DFT results

free-standing (10-11) film of 3 cation layers cut from hexagonal (P-3m1) La2O3, indexed on a 3.9 × 3.9 × 6.1 Å cell, bare by r2SCAN+rVV10 (remark: not checked against measurements; the film left that phase as it relaxed, and what it became depends on the search) → excess stress per surface in the direction of the 3.93 Å cell edge (positive values tensile) -2.27 N/m, excess stress per surface transverse to the 3.93 Å cell edge (positive values tensile) 1.25 N/m, per-face excess shear stress magnitude along the 3.93 Å cell vector 0.01 N/m